Simulation summary

NaCrSe₂ (No. 164) (at 3 GPa) was studied in DSH, where its calculated band gap equals 1.9 eV.

K₃TaSeTe₃ (No. 160) was studied in DFT (PBEsol), where its hole mass (harmonic mean over directions) equals 0.643 m_e.

Within r2SCAN-L, Ir₂Co₇Ni (No. 156) is found to have a density of states within about 0.2 eV of the Fermi level of 0.931 states/eV per atom, a spin polarisation near the Fermi level of -34.10 % and a largest spin moment on one atom of 1.775 μB.

Within DFT (PBEsol), K₅H₄F (No. 166) is found to have an energy of formation of -0.7 eV per atom.

Within r2SCAN meta-GGA, Sc3InGaN5 (Imm2) (-1.5% biaxial strain in the (001) plane) is found to have a hole mass (harmonic mean over directions) of 0.478 m_e, an energy relative to the unstrained cell of 7.783 meV/atom and a mean in-plane stress, positive in tension of -7.192 GPa.

In3Al2AsSb4 (Imm2) was studied in mTASK, where its onset of strong absorption (10 per μm) equals 2.108 eV, its reflectance at 589 nm equals 32.02 %, its refractive index at 589 nm equals 3.541, its extinction coefficient at 589 nm equals 0.465, its refractive index at 193 nm equals 1.397 and its extinction coefficient at 193 nm equals 2.518.

Within DFT (PBEsol), PbBeZn₂Te₄ (No. 156) is found to have a calculated smallest direct gap of 1.137 eV.

Fe₂TlTe₃ (No. 63) (spins up-down-up-down) was studied in HSE06 hybrid DFT, where its largest spin moment on one atom equals 3.095 μB.

Rh₈AgAu (No. 10) was studied in DFT (PBEsol), where its lowest optical phonon at the zone centre (negative if imaginary) equals 64.71 cm⁻¹.

C6H5IN2 (P-1) was studied in r2SCAN+D3(BJ), where its volume equals 13 Å³ per atom.

Within evGW@r2SCAN, HgGaCl₄ (No. 2) is found to have a calculated smallest direct gap of 6.053 eV.

rutile vanadium(IV) oxide (+3% shear strain between [001] and [100]) was studied in PBEsol+U, where its shear stress equals 3.794 GPa.